crystal & system & functional & remark & log10 of the uptake rate on TiSi2(001) over that on Si3N4 at 250 °C & log10 of the uptake rate on TiSi2(001) over that on Si3N4 at 400 °C & log10 of the uptake rate on TiSi2(001) over that on Si3N4 at 550 °C \\
\hline
bare C54-TiSi2(001) versus amorphous Si3N4 with 4.3 NH2 and 4.3 NH per nm² & initial uptake of MoF6 with no inhibitor, partial pressure of the precursor: 10 Pa & transition-state theory on r²SCAN+rVV10 (no better than guessing on published processes) & this method missed its lab check on sticking probabilities; first steps on ideal surfaces, not a film's selectivity; one patch of a glass that a learned potential made; the slab has a lower form; this approach missed its lab check on selectivity; uptake on TiSi2(001) may be too high & 0.2 & 1.0 & 1.7 \\